First-principles data

We ran r2SCAN+rVV10 on a freestanding (101)-oriented tetragonal ZrO2 (P42/nmc) thin film with a thickness of 5 cation layers (top and bottom surfaces each with 1 HF added per 45 Å², Miller indices of the 3.6 × 3.6 × 5.2 Å cell) (remark: not checked against measurements) and found that its mean interplanar spacing of cation planes 1 and 2 over both film surfaces, indexed from each surface inwards is 2.937 Å and its mean interplanar spacing of cation planes 2 and 3 over both film surfaces, indexed from each surface inwards is 2.960 Å.

We ran r2SCAN+rVV10 on an unsupported 8-cation-layer (110) slab cleaved from ferroelectric o-Hf0.5Zr0.5O2 (Pca21) (polar axis along c, alternating Hf and Zr planes, 3 NH3 adsorbed per 37 Å² surface cell on each side) (remark: not checked against measurements) and found that its mean interplanar spacing of cation planes 1 and 2 over both film surfaces, indexed from each surface inwards is 1.488 Å, its mean interplanar spacing of cation planes 2 and 3 over both film surfaces, indexed from each surface inwards is 2.099 Å, its mean interplanar spacing of cation planes 3 and 4 over both film surfaces, indexed from each surface inwards is 1.555 Å and its mean interplanar spacing of cation planes 4 and 5 over both film surfaces, indexed from each surface inwards is 2.074 Å.

We ran r2SCAN+rVV10 on a freestanding (001)-oriented tetragonal HfO2 (P42/nmc) thin film with a thickness of 12 cation layers (indexed with a = 3.6 Å, b = 3.6 Å, c = 5.2 Å, no adsorbates) (remark: not checked against measurements) and found that its mean interplanar spacing of cation planes 1 and 2 over both film surfaces, indexed from each surface inwards is 2.644 Å, its mean interplanar spacing of cation planes 2 and 3 over both film surfaces, indexed from each surface inwards is 2.598 Å, its mean interplanar spacing of cation planes 3 and 4 over both film surfaces, indexed from each surface inwards is 2.588 Å, its mean interplanar spacing of cation planes 4 and 5 over both film surfaces, indexed from each surface inwards is 2.583 Å, its mean interplanar spacing of cation planes 5 and 6 over both film surfaces, indexed from each surface inwards is 2.581 Å and its mean interplanar spacing of cation planes 6 and 7 over both film surfaces, indexed from each surface inwards is 2.581 Å.